Calculated properties

HSE06+D3(BJ) predicts that TaPt4Se8Te2 (P3m1) has a calculated energy gap of 0.00 eV.
DFT (PBEsol) gives SrScFe4Ge4 (C2/m) a calculated energy gap of 0.00 eV.
BEEF-vdW gives Ag2Bi2ZrO4Se2 (I4/mmm) (biaxial ε∥ = +1.5%, (001) plane) a calculated energy gap of 0.68 eV.
HSEsol predicts that TiGa7 (Fm-3m) (fixed TiAl7 cell) has a calculated energy gap of 0.00 eV.
HSE12 gives kesterite-type Cu2ZnGeTe4 (+1.5% uniaxial deformation along [001], cell otherwise fixed) a calculated energy gap of 0.77 eV.
DD-r2SCANH gives C48H20Cl4 (P-1) (at p = 2 GPa) a calculated energy gap of 3.01 eV.
DFT (PBEsol) predicts that Mg3Cd2HgSe6 (P3m1) (at 4 GPa) has a calculated energy gap of 0.89 eV.
HISS predicts that MnCoPd2Ni2 (P2/m) (uniaxially strained by +1.5% along [010]) (remark: doubtful: it relaxed to a cell whose proportions differ from the given one's by over 8%) has a calculated energy gap of 0.00 eV.
HSE03 gives FeCoNi3 (Imm2) a calculated energy gap of 0.00 eV.
DFT (r2SCAN) predicts that Sr2Sb3AsP2 (P1) has a calculated energy gap of 0.20 eV.
hybrid DFT (HSE06) gives Ba2UP2O10 (C2/m) (+2.25% biaxial strain in the (100) plane, other dimensions held) a calculated energy gap of 4.31 eV.
optB88-vdW gives HfNiGa (P-62m) a calculated energy gap of 0.00 eV.
r2SCANh predicts that C2I4O2Pt2 (C2/c) (biaxial ε∥ = -1.5%, (001) plane) has a calculated energy gap of 2.43 eV.
hybrid DFT (HSE06) gives Sr4ZnCdO6 (C2/m) a calculated energy gap of 2.15 eV.
GFN1-xTB (tight binding) predicts that PtTiNb2S8 (P3m1) (at 1.5 GPa) has a calculated energy gap of 0.00 eV.
Experiment gives unstrained Ga0.5In0.5Sb (alloy, F-43m) a band gap of 0.34 eV. DFT (PBEsol) gives InGaSb2 (P4/mmm) (uniaxially strained by +2% along [110]) a calculated energy gap of 0.00 eV.
N12 gives Zr3VO (Cmcm) (spins ferromagnetic) a calculated energy gap of 0.00 eV.
hybrid DFT (HSE06) predicts that okayamalite (Ca2B2SiO7) (+2% uniaxial deformation along [100], cell otherwise fixed) has a calculated energy gap of 7.50 eV.
PBE0 gives SiP2O6F2 (P-3) (-1.5% biaxial strain in the (0001) plane) a calculated energy gap of 9.41 eV.
optPBE-vdW gives Sc2Sn3 (Immm) a calculated energy gap of 0.00 eV.
optB88-vdW gives C14H14Cl2N2OZn (P-1) a calculated energy gap of 1.99 eV.
hybrid DFT (HSE06) predicts that NbV3O10 (P1) (at p = 3 GPa) has a calculated energy gap of 3.10 eV.
hybrid DFT (HSE06) predicts that La2NAs (P4/nmm) has a calculated energy gap of 0.34 eV.
DFT (PBEsol) gives Sr3In2O6 (I4/mmm) (biaxial ε∥ = -0.75%, (001) plane) a calculated energy gap of 1.00 eV.